r²SCAN run on Y₂Rh₅B₄ (Fmmm) finished: bandwidth of hyperbolic dispersion = 0.00 eV, average interband ε₂ between 800 and 2500 nm = 31
r²SCAN run on HfNiAu (I4mm) finished: bandwidth of hyperbolic dispersion = 0.00 eV, average interband ε₂ between 800 and 2500 nm = 11
r²SCAN run on AcPd₄Al (Cmmm) finished: bandwidth of hyperbolic dispersion = 0.00 eV, average interband ε₂ between 800 and 2500 nm = 46
r2SCAN+rVV10 run on Ca2IrZn (R3m) finished: bandwidth of hyperbolic dispersion = 0.00 eV, average interband ε₂ between 800 and 2500 nm = 21
r²SCAN run on Sc6RuP2 (P-62m) finished: bandwidth of hyperbolic dispersion = 0.00 eV, average interband ε₂ between 800 and 2500 nm = 32
r²SCAN run on BaCuZnGa (R3m) finished: bandwidth of hyperbolic dispersion = 0.00 eV, average interband ε₂ between 800 and 2500 nm = 28
r²SCAN run on LaZrIn₂ (P4/mmm) finished: bandwidth of hyperbolic dispersion = 0.00 eV, average interband ε₂ between 800 and 2500 nm = 32
r²SCAN run on ScZnGa (P-6m2) finished: bandwidth of hyperbolic dispersion = 0.00 eV, average interband ε₂ between 800 and 2500 nm = 21
r²SCAN run on YCoRhSi₂ (I-4m2) finished: bandwidth of hyperbolic dispersion = 0.00 eV, average interband ε₂ between 800 and 2500 nm = 33
r²SCAN run on Mg₃Zr₁₂Ti (P4/mmm) finished: bandwidth of hyperbolic dispersion = 0.00 eV, average interband ε₂ between 800 and 2500 nm = 57
r²SCAN run on Au₆GaBi (P4/mmm) finished: bandwidth of hyperbolic dispersion = 0.00 eV, average interband ε₂ between 800 and 2500 nm = 56
r²SCAN run on Zr₄NiP (P4/mcc) finished: bandwidth of hyperbolic dispersion = 0.00 eV, average interband ε₂ between 800 and 2500 nm = 49
r²SCAN run on Ag₂Ga₂Sn (P4/mbm) finished: bandwidth of hyperbolic dispersion = 0.00 eV, average interband ε₂ between 800 and 2500 nm = 88
r2SCAN+rVV10 run on InHf₄S₈ (R-3m) finished: bandwidth of hyperbolic dispersion = 0.59 eV, average interband ε₂ between 800 and 2500 nm = 0.86
r²SCAN run on Sr₂Pd₆SnB (R-3m) finished: bandwidth of hyperbolic dispersion = 0.00 eV, average interband ε₂ between 800 and 2500 nm = 32
r2SCAN+rVV10 run on LaRuSb₂ (P4/nmm) finished: bandwidth of hyperbolic dispersion = 0.00 eV, average interband ε₂ between 800 and 2500 nm = 36